{"formula": "Ge9SnSi2", "sg": "Cm", "xc": "PBEsol+SOC", "remark": "doubtful: it includes the strain energy of another functional's geometry", "ΔE_mix vs. Cm Ge3Si and Cm Ge3Sn [meV atom⁻¹]": 9.177}